Q: What does rSCAN give for ZrGa2 (P6/mmm)?
A: The formation energy is -0.6 eV/atom.

Q: What does PBEsol give for BaGe2Te3 (P-3m1, no. 164)?
A: The formation energy is -0.6 eV/atom.

Task: estimate the r2SCAN+D4 result for Ga4InAgS4Se4 (P-42m, no. 111).
Answer: formation energy -0.7 eV/atom

Task: estimate the PBEsol result for SrBa (Pmmn, no. 59).
Answer: formation energy 0.0 eV/atom

Q: What does r²SCAN give for Sn2Au4Mg2CaBa (C222, no. 21)?
A: The formation energy is -0.6 eV/atom.

Q: What does PET-OMAD-S (machine-learned potential) give for InScN2 (R-3m, no. 166)?
A: The formation energy is -0.9 eV/atom.

Task: estimate the PBEsol result for MoCr3Nb2 (R-3m, no. 166).
Answer: formation energy 0.0 eV/atom

Q: What does r2SCAN+D3(BJ) give for Pt3SSe5 (P3m1)?
A: The formation energy is -0.4 eV/atom.

Task: estimate the MACE-MPA-0+D3(BJ) (machine-learned potential) result for Zn5HgCdO7 (R3m, no. 160).
Answer: formation energy -1.3 eV/atom

Task: estimate the HSE06 result for TiZrAl4O10 (Amm2, no. 38).
Answer: formation energy -3.2 eV/atom

Q: What does TM give for TaZrAl (Cmme, no. 67) (remark: doubtful: it includes the strain energy of another functional's geometry)?
A: The formation energy is 0.0 eV/atom.

Task: estimate the PBEsol result for PbNaSeCl (R3m, no. 160).
Answer: formation energy -1.1 eV/atom

Task: estimate the r²SCAN result for Au2HfSc2 (P-3m1, no. 164).
Answer: formation energy -0.5 eV/atom

Q: What does vdW-DF-cx give for Hg3SeTe2 (P3m1, no. 156)?
A: The formation energy is -0.2 eV/atom.

Task: estimate the HSE06 result for In2B3Sb5 (R3m, no. 160).
Answer: formation energy 0.4 eV/atom

Task: estimate the PBEsol result for Al2CuZr (P4/mmm, no. 123).
Answer: formation energy -0.4 eV/atom